First-principles data

r2SCAN+rVV10 gives Li2IrC (P6/mmm) a magnetic moment per atom of 0.00 μB/atom. r²SCAN gives Ca2ThTe4 (Cmmm) a magnetic moment per atom of 0.00 μB/atom. r²SCAN gives Li7Si2 (R-3m) a magnetic moment per atom of 0.00 μB/atom. r2SCAN+rVV10 gives Bi5O4S2Cl3 (I4mm) a magnetic moment per atom of 0.00 μB/atom.